According to rVV10, C$_{2}$ClNO in #2 (P = 6 GPa) has a calculated lowest direct bandgap of 2.469 eV.